Computed values

V_Si near the interface of Si₀.₅Ge₀.₅ grown pseudomorphically on Si(001) (7.7 Å deep in Si₀.₅Ge₀.₅ from interface 1, site coordinated by 2 Ge and 2 Si) was studied in DFT-r2SCAN (remark: one site in one model; shallow levels aren't counted), where its stable charge state at the VBM of Si₀.₅Ge₀.₅ equals 0.00 e and its thermodynamically stable charge state at E_F = E_CBM in Si₀.₅Ge₀.₅ equals -2 e.